At the HSE06 level, the (110) surface plane of Sn4Sr (Cmcm, orthorhombic) (18.3 Å film) (remark: doubtful) shows a DOS near EF (about ±0.2 eV) of 0.420 states/eV per atom.
At the HSE06 level, Mo substituting for Nb (7-fold site) in Nb5Se4 (I4/m) (1 in 15) shows a substitution energy E_sub of 1.24 eV.
According to LDA, neutral v_{In} (site 5 of 5) in GaIn5P2Sb4 (Pmm2, orthorhombic) (24-atom cell) has a calculated energy separation between the highest filled and lowest empty states of 0.000 eV.
According to PBEsol, the (10-10) surface plane of GeNiPd (P-62m, hexagonal) (10.8 Å film) has a work function Φ of 4.71 eV.
At the HSE06 level, a (100) surface slab of CaIr2ScTa (about 9 Å thick, with Cu for the outermost Ir) shows a net magnetic moment μ of 0.17 μB per atom.
At the WC level, Cu8SiGe (P4/m) shows a calculated band-gap energy of 0.00 eV.
According to PBEsol, a (110) surface slab of CoGaSc2 (about 9 Å thick, with Al for the outermost Ga) has a work function Φ of 3.65 eV.
According to r²SCAN, the (11-20) surface plane of CrN2 (P-6m2, hexagonal) (5.4 Å film) (remark: doubtful) has a surface energy γ of 2.40 J/m².
According to PBEsol, Ag_{Ir} (next to 3 Ce and 6 Sn) in CeIrSn (P-62m, hexagonal) (1 in 9) has a DOS near EF (about ±0.4 eV) of 2.744 states/eV per atom, a spin polarization near EF of 27.57 % and a maximum local spin moment of 0.407 Bohr magnetons.
According to r²SCAN, Sn_{Mg} in Ga2MgTi (P4/mmm, tetragonal) (1 in 8) has a DOS near EF (about ±0.4 eV) of 0.424 states/eV per atom.
According to r²SCAN, Zr2Ti6Si7Ge (Cm) has an a-axis length of 10.19 angstrom, a unit cell dimension b of 7.375 angstrom and a unit-cell parameter c of 8.348 angstrom.
According to PBEsol, the (11-20) surface of BeCd3S2Te2 (R3m) (6.3 Å film) has a surface energy γ of 0.33 J/m².
According to PET-OMat-S (machine-learned potential), Be substituting for Mg (site 1 of 2) in Mg3Pb5S8 (Amm2) (1 in 6) has a substitution energy E_sub of 1.64 eV.
According to HSE06, the (001) surface plane of FeO4V-IV (4.8 Å film) (remark: not the ground state) has an EA of 5.64 eV.
According to HSE06, kesterite-type Cu2S4SiZn has a hole effective mass (harmonic mean over directions) of 0.938 m_0.
According to r2SCAN+SOC, the (010) surface plane of Al3TaTi2 (Cmmm, orthorhombic) (17.8 Å film) has a DOS near EF (about ±0.2 eV) of 0.650 states/eV per atom.